Compound	Symmetry	System	Method	Result
PdCd	P4/mmm	-	r2SCAN	density of states within about 0.2 eV of the Fermi level 0.253 states/eV per atom; mean Fermi velocity 10.97 10⁵ m/s; Drude plasma energy (mean over directions) 7.200 eV; Drude plasma energy (in the basal plane) 6.339 eV; Drude plasma energy (along c) 8.670 eV; resistivity times mean free path, ρλ (mean over directions) 11.72 10⁻¹⁶ Ω m²
BaIn2Ga2	#139	at 4 GPa	LDA	density of states within about 0.2 eV of the Fermi level 0.206 states/eV per atom
HfCu3	Pm-3m	-	r2SCAN	density of states within about 0.2 eV of the Fermi level 0.923 states/eV per atom; mean Fermi velocity 3.774 10⁵ m/s
CrCu3As2	#115	-	HSE06	density of states within about 0.2 eV of the Fermi level 0.325 states/eV per atom; spin polarisation near the Fermi level 42.56 %; largest spin moment on one atom 3.412 μB
VZrTa2Ge2	I4mm	-	HSE12s	density of states within about 0.2 eV of the Fermi level 0.303 states/eV per atom
Nb2Ti2CN2	#44	-	PBEsol	density of states within about 0.2 eV of the Fermi level 0.472 states/eV per atom; shear modulus (Hill average) 145.1 GPa; Young's modulus (Hill average) 367.3 GPa; Poisson's ratio (Hill average) 0.266; longitudinal speed of sound in a polycrystal 8.241 km/s; transverse speed of sound in a polycrystal 4.656 km/s
HfNb3C2N2	#156	-	HSE06	density of states within about 0.2 eV of the Fermi level 0.289 states/eV per atom
In2Ga2Sb3As	#156	+3% biaxial strain in the (0001) plane, other dimensions held	LDA	density of states within about 0.2 eV of the Fermi level 0.092 states/eV per atom; energy relative to the unstrained cell 18.62 meV/atom; mean in-plane stress, positive in tension 3.162 GPa
TiGaSi	Cmcm	-	PBEsol	density of states within about 0.2 eV of the Fermi level 0.514 states/eV per atom
W2Al	#194	-	HSE06	density of states within about 0.2 eV of the Fermi level 0.596 states/eV per atom
Ta3MoSiP3	#38	-	r2SCAN+D3(BJ)-ATM	density of states within about 0.2 eV of the Fermi level 0.229 states/eV per atom
Mg3Ti4Al	P4/mmm	on the lattice of Mg3Sc4Al	mBEEF	density of states within about 0.2 eV of the Fermi level 0.985 states/eV per atom; spin polarisation near the Fermi level 26.93 %; largest spin moment on one atom 1.290 μB
Ir4Cu3	#146	-	rMS-RPBEl	density of states within about 0.2 eV of the Fermi level 0.978 states/eV per atom
MoV3C4	#25	-	vdW-DF-C09	density of states within about 0.2 eV of the Fermi level 0.749 states/eV per atom
TiMoWAl	P4mm	-	PBEsol	density of states within about 0.2 eV of the Fermi level 0.573 states/eV per atom; mean Fermi velocity 2.912 10⁵ m/s; shear modulus (Hill average) 96.09 GPa; Young's modulus (Hill average) 247.0 GPa; elastic constant C11 312.4 GPa; elastic constant C12 144.5 GPa
TiPd2Cd	#123	-	PBEsol	density of states within about 0.2 eV of the Fermi level 0.863 states/eV per atom; mean Fermi velocity 3.114 10⁵ m/s; Drude plasma energy (mean over directions) 4.657 eV; Drude plasma energy (in the basal plane) 4.693 eV; Drude plasma energy (along c) 4.586 eV; resistivity times mean free path, ρλ (mean over directions) 9.914 10⁻¹⁶ Ω m²
BaPdInSn	#160	-	TM	density of states within about 0.2 eV of the Fermi level 0.519 states/eV per atom; mean Fermi velocity 5.228 10⁵ m/s
PtTiTe3S	#156	on the lattice of PtPdTe3S	v2-sregTM	density of states within about 0.2 eV of the Fermi level 0.605 states/eV per atom; spin polarisation near the Fermi level 72.02 %; largest spin moment on one atom 0.357 μB
PbSi4C3Ge2	#8	-	r2SCAN	density of states within about 0.2 eV of the Fermi level 0.088 states/eV per atom
Mg2NiAu	#225	-	optPBE-vdW	density of states within about 0.2 eV of the Fermi level 0.430 states/eV per atom; mean Fermi velocity 8.058 10⁵ m/s
Zr2Mo	#164	on the lattice of Ta2Mo	PBEsol	density of states within about 0.2 eV of the Fermi level 1.275 states/eV per atom; Drude plasma energy (mean over directions) 5.817 eV; Drude plasma energy (in the basal plane) 5.860 eV; Drude plasma energy (along c) 5.731 eV; resistivity times mean free path, ρλ (mean over directions) 6.542 10⁻¹⁶ Ω m²; resistivity times mean free path, ρλ (in the basal plane) 6.377 10⁻¹⁶ Ω m²
CrNi5	#189	-	LDA	density of states within about 0.2 eV of the Fermi level 1.483 states/eV per atom; largest spin moment on one atom 0.000 μB
NiIn2	#225	+2% biaxial strain in the (001) plane	r2SCAN+rVV10	density of states within about 0.2 eV of the Fermi level 0.434 states/eV per atom; mean Fermi velocity 9.876 10⁵ m/s; energy relative to the unstrained cell 8.076 meV/atom; mean in-plane stress, positive in tension 3.231 GPa
Ti4GeC2Sb	#187	-	HSE03	density of states within about 0.2 eV of the Fermi level 0.467 states/eV per atom
AgAl	#131	-	LDA	density of states within about 0.2 eV of the Fermi level 0.291 states/eV per atom
NbZrTa2Si2	#107	-	HSE06	density of states within about 0.2 eV of the Fermi level 0.283 states/eV per atom; shear modulus (Hill average) 86.87 GPa; Young's modulus (Hill average) 225.1 GPa; elastic constant C11 247.4 GPa; elastic constant C12 190.0 GPa; elastic constant C13 99.46 GPa
HfSnSe2Te2	#12	+2% biaxial strain in the (100) plane, other dimensions held	HSE12+SOC	density of states within about 0.2 eV of the Fermi level 0.348 states/eV per atom
SrZnSi3	#107	-	HSE06	density of states within about 0.2 eV of the Fermi level 0.242 states/eV per atom
TaCuSn	#194	-	HSE06	density of states within about 0.2 eV of the Fermi level 0.575 states/eV per atom
Zr4Ge2CN	#164	-	HSE06	density of states within about 0.2 eV of the Fermi level 0.312 states/eV per atom; shear modulus (Hill average) 99.98 GPa; Young's modulus (Hill average) 249.8 GPa; elastic constant C11 275.5 GPa; elastic constant C12 98.98 GPa; elastic constant C13 112.9 GPa
AlB2-type YSi2	-	+3.6% uniaxial strain along [1-100], other dimensions held	PBEsol	density of states within about 0.2 eV of the Fermi level 0.570 states/eV per atom; mean Fermi velocity 6.752 10⁵ m/s; uniaxial stress, positive in tension 3.511 GPa
Ta3In	#123	+0.8% uniaxial strain along [001]	rMS-RPBEl	density of states within about 0.2 eV of the Fermi level 0.534 states/eV per atom; mean Fermi velocity 3.845 10⁵ m/s; energy relative to the unstrained cell 0.433 meV/atom; uniaxial stress, positive in tension 1.100 GPa